Crystal	Space group	Functional	Result
Zn3PAt3	Pm	r2SCAN shifted to the HSE06 gap with spin–orbit coupling	refractive index at long wavelengths 2.61; electronic permittivity 6.83; refractive index at 589 nm 2.89; birefringence at long wavelengths 0.065; birefringence at 589 nm 0.093; onset of direct absorption at 1 per μm 1.60 eV
Zr3Ti2Au3	P63/mcm	r²SCAN	resistivity times mean free path along worst axis 48.1 ×10⁻¹⁶ Ω m²; spin polarisation of current 6 %
barium magnesium rhodium oxide Ba₃MgRhO₆	No. 167	r²SCAN	quadrupole coupling size (O) 5.33 MHz; highest NQR line (O) 1.59 MHz
AgSnSbSe3	P21/m	r2SCAN+rVV10	electron mass (at 3° from [10−1]) 0.17 m_e; electron mass (along b) 0.35 m_e; electron mass (at 2° from [101]) 0.52 m_e
Mg₃CuGa₂ intermetallic	No. 72	r²SCAN	energy of formation -0.1 eV/atom
FePd intermetallic	No. 129	r²SCAN	nearest neighbours (Fe–Fe) 2.53 Å; nearest neighbours (Fe–Pd) 2.57 Å
C₁₇H₁₀Br₂F₂N₆	No. 11	r2SCAN with spin–orbit coupling	valence spin splitting 0.00 meV; valence spin splitting coefficient α 0.00 eV Å; conduction spin splitting 0.00 meV; conduction spin splitting coefficient α 0.00 eV Å
CaTi2O4-type Al₂MgO₄	-	r²SCAN	distance to the next valence band 0.00 eV